Simulation summary

DFT (LDA) predicts that Bi2Se5 (C2/m) (remark: doubtful: it includes the strain energy of another functional's geometry) has a formation energy of -0.07 eV per atom.

DFT-HSE06 predicts that CoTa<sub>4</sub>Ti<sub>5</sub> (P4/mmm) (remark: doubtful: it includes the strain energy of another functional's geometry) has a formation energy of 0.10 eV per atom.

DFT-PBEsol gives Ir<sub>6</sub>FeTi (P-6m2) (remark: not the ground state) a formation energy of -0.36 eV per atom.

When Fe2N (Pbcn) is measured, the formation enthalpy is -3.8 kJ/mol, or -0.0131 eV/atom (orthorhombic, 298 K). SCAN predicts that orthorhombic Fe<sub>2</sub>N (remark: doubtful: it includes the strain energy of another functional's geometry) has a formation energy of 0.04 eV per atom.

PET-OMat-S (machine-learned potential) predicts that Hf3ZrFe8 (R3m) has a formation energy of -0.31 eV per atom.

DFT-HSE06 gives ZnMnMg (P4/nmm) (remark: doubtful: a missing or small moment may come from starting with too little spin, or none) a formation energy of 0.74 eV per atom.

DFT-r2SCAN predicts that Sc2NiAg (P4/mmm) (remark: doubtful: it includes the strain energy of another functional's geometry) has a formation energy of -0.39 eV per atom.

mBEEF predicts that Au<sub>2</sub>BeSiTe<sub>4</sub> (I-42m) has a formation energy of -0.16 eV per atom.

MACE-MPA-0 (machine-learned potential) gives Al<sub>4</sub>CuCo<sub>3</sub> (P4/mmm) a formation energy of -0.51 eV per atom.

PET-MAD-S 1.6 (machine-learned potential) gives Sc5Pb4 (C2/m) a formation energy of -0.48 eV per atom.

DFT-HSE06 gives CdLiLaAs<sub>2</sub> (P3m1) a formation energy of -1.07 eV per atom.

mBEEF predicts that MoTaO<sub>5</sub> (P4/nmm) has a formation energy of -2.52 eV per atom.

DFT (LDA) predicts that W4Se5Te3 (P3m1) (remark: doubtful: it includes the strain energy of another functional's geometry) has a formation energy of -0.35 eV per atom.

DFT-PBEsol gives CuHg2GaSe4 (Cm) a formation energy of -0.30 eV per atom.

GAM gives Sn<sub>2</sub>Mn<sub>3</sub>S<sub>2</sub> (R-3m) (remark: doubtful: it includes the strain energy of another functional's geometry) a formation energy of 0.01 eV per atom.

PET-OMat-S (machine-learned potential) gives Pt<sub>3</sub>Ti<sub>2</sub> (Cmcm) a formation energy of -0.94 eV per atom.

PBEsol+D3(BJ) gives Mg2CdZnS4 (P3m1) (P3m1 order with 10% unlike pairs) (remark: doubtful: it includes the strain energy of another functional's geometry) a formation energy of -1.13 eV per atom.

PET-OMat-S (machine-learned potential) gives Al<sub>2</sub>Ga<sub>2</sub>Sc<sub>3</sub>N<sub>7</sub> (R3m) a formation energy of -1.16 eV per atom.

DFT-HSE06 predicts that CuPb5 (P4/mmm) (remark: doubtful: it includes the strain energy of another functional's geometry) has a formation energy of 0.08 eV per atom.

OFR2 gives TiGe<sub>2</sub> (I4/mmm) a formation energy of -0.23 eV per atom.

DFT-PBEsol gives HfBa<sub>2</sub>S<sub>4</sub> (Pbam) a formation energy of -1.93 eV per atom.

DFT-PBEsol predicts that In<sub>2</sub>Ag<sub>8</sub>Sb (C2/m) has a formation energy of 0.06 eV per atom.

DFT (LDA) gives Zr6SiP2 (P-62m) (remark: doubtful: it includes the strain energy of another functional's geometry) a formation energy of -1.02 eV per atom.

TM gives Nb10Pb7 (P-31m) a formation energy of 0.23 eV per atom.

BLYP predicts that Ge<sub>2</sub>Se<sub>5</sub> (C2/m) (remark: doubtful: it includes the strain energy of another functional's geometry) has a formation energy of -0.01 eV per atom.

DFT-PBEsol predicts that CuNiLa<sub>2</sub>Ge<sub>2</sub> (P-6m2) has a formation energy of -0.70 eV per atom.

SevenNet-0 (machine-learned potential) gives Cu<sub>4</sub>CdBaO<sub>6</sub> (Pmm2) a formation energy of -1.01 eV per atom.

DFT-PBEsol predicts that VTaNa<sub>2</sub>S<sub>4</sub> (P-6) has a formation energy of -1.19 eV per atom.

DFT-r2SCAN predicts that Bi<sub>2</sub>In<sub>3</sub>AgAu<sub>3</sub> (C222<sub>1</sub>) has a formation energy of -0.10 eV per atom.

DFT-r2SCAN gives ZrLa<sub>2</sub>O<sub>2</sub> (I4/mmm) a formation energy of -1.95 eV per atom.

rSCAN gives Ta<sub>2</sub>SrAs<sub>2</sub>O<sub>11</sub> (Cm) (remark: doubtful: it includes the strain energy of another functional's geometry) a formation energy of -2.47 eV per atom.

DFT-PBEsol gives Cu<sub>9</sub>Pd<sub>2</sub>Pt (I4/mmm) (ordered, space group I4/mmm, 56% unlike pairs) a formation energy of -0.11 eV per atom.